Simulation summary

* cubic BaTiO3 (space group Pm-3m): WC computed minimum direct energy gap 1.813 eV [lab value: band gap 3.41 eV (thermal gap from high-temperature equilibrium conductivity (above 600 C), conductivity minimum vs PO2)]
* LuKS$_{2}$ (space group R$\bar{3}$m, No. 166): DFT-r2SCAN computed minimum direct energy gap 3.629 eV